Computed values

1. Al4Ga2P5Se (space group #8), near pair: DFT-r2SCAN pairwise interaction energy ΔE_int (positive = repulsive) 0.146 eV
2. RuC4O4 (space group #72), P-on-O substitution (PO) (site 1 of 2), 1-in-16 replacement: r2SCAN+rVV10 unit-cell edge length a 7.098 Å, b-axis lattice constant 14.16 Å, unit-cell edge length c 5.739 Å, mean distance between the dopant and the closest atom 1.576 Å, ΔV_atom/V_atom 5.602 %
3. InAsF6 (11-20) (space group #148), thickness t = 3.8 Å: DFT-HSE06 calculated Eg 5.65 eV
4. MnYSiN, (100) film, around 7 Å in thickness, indices relative to the ordered structure's axes, outermost Mn exchanged for Fe: DFT (LDA) magnetization M 0.37 μ_B/atom
5. Pt3La3Ge (space group #2), Zn-on-Ge substitution (ZnGe), 1-in-4 replacement: MS0 (remark: doubtful: it includes the strain energy of another functional's geometry) ΔE_sub 0.62 eV
6. Ga2Mg4Sr (100) (space group #65), thickness t = 11.3 Å: DFT (LDA) (remark: doubtful: it includes the strain energy of another functional's geometry) surface formation energy 0.95 J m-2
7. Pr2Ag2O5 (space group C2/m): DFT-PBEsol N(E) within ~0.4 eV of EF 1.264 states/eV per atom, spin polarisation of the electronic states near the Fermi level 93.26 %, maximum local spin moment 1.590 μB
8. ordered BeAl0.5Ga0.5SiN3 (space group #1): SCAN calculated Eg 5.22 eV